Calculations on an In atom (bonded to 6 O; to 5 O without the defect; 2.55 Å from the defect) at interstitial H (charge -1; as a hydroxyl; nearest metals In at 2.4 Å, In at 2.5 Å, In at 2.6 Å, In at 2.8 Å and In at 3.1 Å) in amorphous In2O3 with HSE06 on r2SCAN geometries (remark: such values missed their lab check, which had only other elements; a learned potential made the glass; the structure isn't a minimum in HSE06; metals trap two of the electrons, and in HSE06 such forms are almost never as stable as charge +1; includes a lasting rearrangement of the glass; the sign means little, as η is near 1) yield a quadrupole coupling C_Q of ¹¹⁵In of 149 MHz.

Calculations on one Kr atom in amorphous SiOCN with 11% H (modelled as Si40O40N18C10H14) (at one cell's lowest site, centred 2.87 Å from the nearest atom of the undisturbed glass, closest contact Kr to H 2.81 Å) with rev-vdW-DF2 on r2SCAN+rVV10 geometries (remark: not checked against measurements; the glass is a bond-switching model) yield a solution energy (from the free gas, negative if bound) of -0.35 eV.

Calculations on a C atom (bonded to 2 H, and to N of the surface) of intact adsorbed CH2 on (0001) surface of β-Si₃N₄ with NH₂ and NH coverages of 6.0 and 6.0 nm⁻² (coverage 0.67 × 10¹⁴ cm⁻²) with r2SCAN ΔSCF on r2SCAN+rVV10 geometries (remark: its lab check passed, but had no case like this; at best metastable, as a reacted form is lower) yield a core-level C 1s binding energy (from the vacuum level of the adsorbate-free surface, calibrated to one measured line) of 287.05 eV.

With B3LYP-D4/C-PCM, we obtain for the aqueous cleavage of the Ge-S bond of Ge(OH)3-SGeH3 (a cluster model of sulfur-passivated germanium) by HF2⁻ (extra explicit waters: 3, etchant: 1 M, mechanism: associative) (remark: this method missed its lab check) a Gibbs energy rise at 25 °C (between the two points that set ωB97M-V's barrier) of 74.4 kJ/mol.

With a collision-limit estimate on ωB97M-V//PBE0-D3(BJ), we obtain for the gas-phase reaction Ti(NMe2)3(SMe) → Ti(NMe2)3 + SMe (remark: not checked against measurements; unsure, as CCSD(T) disagrees) a log10 of an upper bound on the high-pressure rate constant in s⁻¹ (200 °C) of -16.1, a log10 of an upper bound on the high-pressure rate constant in s⁻¹ (300 °C) of -10.0 and a log10 of an upper bound on the high-pressure rate constant in s⁻¹ (400 °C) of -5.8.

Calculations on an added Co atom in a-SiN:H (H content 20 at.%) (charge state q = 0, lowest-energy site per supercell, averaged over supercells) with HSE06 on r2SCAN geometries (remark: not checked against measurements; the glass is a bond-switching model; the glass settled further in some cells) yield a solution energy (against a free Co atom) of -1.85 eV.

With r2SCAN+rVV10, we obtain for Cu on W(110)-supported pseudomorphic bilayer Pd (one adatom) (remark: not checked against measurements; probably depends on the cell's size; the added element's arrangement is assumed) a barrier for exchange with a surface atom of 0.765 eV.

With PBEsol, we obtain for LaMg₄Cu (P-62m, hexagonal) (cell and coordinates from the r²SCAN meta-GGA) a mean Fermi velocity of 3.85 ×10⁵ m/s.

Calculations on a regular Si-N bond near the interface of nitrided SiO2 on Si(001) (1.5 Å into the amorphous SiO2 from interface 1, total charge 0, reaction: Si-N + H2 → Si-H + H-N) with r2SCAN+rVV10 + transition-state theory with a kT/h prefactor (remark: one path at one site in one model; may include a change elsewhere in the stack; the reactants have a lower arrangement; not checked against measurements) yield a log10 of the zero-point-corrected forward rate per second (at 125 °C) of -11.5 and a log10 of the zero-point-corrected forward rate per second (at 400 °C) of -1.3.

Calculations on the copper–indium neutral-atom pair in isolation (lowest state found, referenced to the free atoms) with scalar-relativistic Hartree-Fock (remark: not checked against measurements) yield an interaction energy (0.3 Å apart) of 8860.7 eV, an interaction energy (0.35 Å apart) of 5948.3 eV, an interaction energy (0.4 Å apart) of 4148.7 eV, an interaction energy (0.45 Å apart) of 2994.8 eV, an interaction energy (0.5 Å apart) of 2141.2 eV and an interaction energy (0.6 Å apart) of 1132.4 eV.

With HSE06 on r2SCAN geometries, we obtain for an O atom (bonded to 2 In and 1 Zn; 3.25 Å from the defect) at interstitial H (charge -1; as H on metal; nearest metals In at 1.8 Å, In at 1.9 Å, Zn at 2.6 Å, Ga at 2.8 Å and In at 3.4 Å) in InGaZnO₄ in a low-density amorphous state at 5.24 g/cm³ (remark: such values missed their lab check; a learned potential made the glass; usually not the lowest form at this charge; includes a lasting rearrangement of the glass) a quadrupole coupling C_Q of ¹⁷O of 4.72 MHz.

Calculations on Na on Ga's site in zinc-blende GaP (F-43m) (charge -2, no free-carrier scattering, 1e20 defects/cm³) with HSE06 (partly with r2SCAN force constants) + T-matrix and Boltzmann transport (remark: the same calculation in r2SCAN missed its lab check on dopants that give free carriers; the defect's scattering is probably a little low) yield a mean phonon-defect scattering rate (0.5 THz) of 0.051 ns⁻¹, a mean phonon-defect scattering rate (1 THz) of 0.97 ns⁻¹, a mean phonon-defect scattering rate (1.5 THz) of 8.0 ns⁻¹, a mean phonon-defect scattering rate (2 THz) of 110 ns⁻¹ and a mean phonon-defect scattering rate (3 THz) of 89 ns⁻¹.

Calculations on O-deficient, Ba-doped monoclinic ZrO₂ (P21/c), 6.25% of cation sites holding Ba and 3.12% of O sites empty for charge neutrality (0% biaxial strain relative to the polar phase's (111) plane, lowest-energy orientation for this phase, one Zr₃₀Ba₂O₆₂ SQS cell) with r²SCAN (remark: not checked against measurements; the monoclinic phase is strongly distorted) yield a computed band gap (counting any defect levels) of 4.30 eV.

Calculations on dissociative electron attachment to gas-phase SnH(vinyl) yielding SnH⁻ and neutral C₂H₃ with PBE0-D3(BJ)//ωB97X-D3(BJ) (remark: not checked against measurements) yield a thermochemical threshold energy at 0 K of 1.45 eV.

With r2SCAN+rVV10, we obtain for HBr on hydroxylated rutile SnO₂(110) (4.7 terminal OH, 4.7 bridging OH per nm²) (molecular adsorption, coverage 0.78 nm⁻²) (remark: at best metastable, as a reacted form is lower in r2SCAN+rVV10) a deformation energy of the surface of 0.04 eV, a deformation energy of the adsorbate of 0.01 eV, an interaction energy of the deformed adsorbate and surface of -0.36 eV, a nonlocal dispersion term of the adsorption energy of -0.14 eV, a zero-point energy change on adsorption of 0.04 eV and a highest harmonic wavenumber of the adsorbate of 2325 cm-1.

With HSE06 on r2SCAN geometries, we obtain for an In atom (bonded to 5 O; 2.61 Å from the defect) at an O vacancy holding one H (charge +1; as H on metal; the missing O was bonded to 1 In, 2 Ga and 1 Zn; nearest metals Ga at 1.8 Å, Zn at 2.0 Å, Ga at 2.3 Å, In at 2.6 Å and In at 3.3 Å) in amorphous indium gallium zinc oxide with an atomic ratio of In:Ga:Zn = 2:1:3 (remark: such values missed their lab check, which had only other elements; a learned potential made the glass) a quadrupole coupling C_Q of ¹¹⁵In of 268 MHz.

With rev-vdW-DF2//r2SCAN+rVV10, we obtain for the reaction In(CH3)3(g) + H* → In(CH3)2* + CH4(g) (exchange with a surface group; the molecule's C atom bonds to the surface group's H atom, and the rest of the molecule stays on the surface) at a surface P atom on H-covered 2×2 InP(001) surface (one hydrogen bonded to each dimer, in-plane cell area 1.39 nm²) (remark: not checked against measurements) an activation barrier (from the adsorbed state) of 0.92 eV, a transition-state energy (relative to the separated reactants) of 0.08 eV and a reverse barrier (from the adsorbed products) of 1.33 eV.

With rev-vdW-DF2, we obtain for the step c-[CH(O)CH₂CH₂CHCHCH](ad) → chd(ad) + O(ad) on the (10-11) facet of Ru (chd: 1,3-cyclohexadiene) a O-C distance in the transition state (breaking bond) of 2.00 Å, a magnitude of the transition state's imaginary frequency (rigid slab) of 376 cm-1, a net Bader charge on the adsorbate in the transition state of -0.85 e and a zero-point correction to the forward barrier of -0.07 eV.

With r2SCAN+rVV10, we obtain for the etch step (*O)3SiBr + H2O(g) → (*O)2SiBr(OH) + *OH (H2O breaking the Si-O back bond) on hydroxylated (101) face of α-cristobalite (SiO₂) bearing 4.9 Q³ silanols per nm² (simulation cell of 1.63 nm²) a computed gap of the thin slab with its surface states (before the step) of 6.38 eV and a computed gap of the thin slab with its surface states (with the products adsorbed) of 6.30 eV.

Calculations on the formation of Al(N(CH₃)₂)* and (Cp)* from Al(N(CH₃)₂)(Cp)* on NiAl(110) with a terminating layer of Al and Ni atoms with RPBE//rev-vdW-DF2 (remark: this method puts whole depositions too far uphill) yield a reaction energy (each species adsorbed separately) of 0.55 eV.

Calculations on the neon–rubidium neutral-atom pair in isolation (lowest-lying state found, rV(r)/(Z_1Z_2) in atomic units) with scalar-relativistic r2SCAN (remark: not checked against measurements) yield a screening function (3 Å apart) of 2.9e-05.

Calculations on interstitial Ni in C (Fd-3m) (neutral, 1e20 defects/cm³) with r2SCAN + T-matrix and Boltzmann transport (remark: this method missed its lab check) yield a lattice thermal conductivity at 300 K (free paths limited by boundaries to 20 nm) of 57.9 W/(m K), a lattice thermal conductivity at 300 K (free paths limited by boundaries to 100 nm) of 140 W/(m K) and a lattice thermal conductivity at 300 K (free paths limited by boundaries to 1000 nm) of 233 W/(m K).

Calculations on initially bare rutile TiO2(110), after replacing 2.6 O per nm² by 2 Cl each (1.15 nm² cell) with RPBE//r2SCAN+rVV10 (remark: a rebuilt layer, which a real surface needn't reach; sensitive to the slab's thickness) yield a shift of the vacuum level from the unmodified surface (against the potential deep in the slab) of 0.95 eV.

With scalar-relativistic PBE0, we obtain for the potassium–rhodium neutral-atom pair in isolation (lowest state found, referenced to the free atoms) (remark: not checked against measurements) an interaction energy (0.25 Å apart) of 9002.4 eV, an interaction energy (0.3 Å apart) of 5994.9 eV, an interaction energy (0.35 Å apart) of 4102.2 eV, an interaction energy (0.4 Å apart) of 2851.7 eV, an interaction energy (0.45 Å apart) of 2049.8 eV and an interaction energy (0.5 Å apart) of 1512.5 eV.